hydroxylated anatase TiO₂(001) slab with 4.7 terminally bound OH per nm² of surface, surface Ti atom (bonded to 4 O, and to O of the adsorbate; 1.5 Å below the adsorbate-free surface's top heavy atom) beside the adsorbed product of the step OH* + CF3COOH → O2CCF3* + H2O, adsorbate coverage of 0.78 per nm² by r2SCAN+rVV10 (remark: the real surface's full reconstruction is left out; the product may have lower forms) -> d_min(Ti–O) 1.75 Å, maximum Ti–O bond length 1.99 Å, r(Ti_surf–O_ads) 1.89 Å
(111) surface of TiN with a full oxygen overlayer where the next nitrogen layer would lie and hydrogen on every third oxygen atom, surface Ti atom (bonded to 3 O, and to 2 O of the adsorbate; 0.9 Å above the adsorbate-free surface's top heavy atom; one of 2 alike) beside intact adsorbed RuO4, adsorbate coverage of 1.08 per nm² by r2SCAN+rVV10 (remark: an idealized termination; partly dissociated, with a bond stretched by over 18%; a bond of the surface opens) -> d_min(Ti–O) 1.88 Å, maximum Ti–O bond length 2.19 Å, d_min(Ti_surf–O_ads) 1.77 Å, length of the longest titanium–oxygen bond to the adsorbed species 1.97 Å
silanol-terminated SiO₂ (α-cristobalite, (101) face) with 4.9 single ≡Si–OH sites per nm², Ti atom (bonded to 4 O, and to O of the surface) of intact adsorbed Ti(OEt)4, adsorbate coverage of 0.61 per nm² by r2SCAN+rVV10 -> d_min(Ti–O) 1.79 Å, maximum Ti–O bond length 1.89 Å, Ti(adsorbate)-O(surface) bond distance 2.43 Å, height relative to the topmost heavy atom of the surface before adsorption 2.1 Å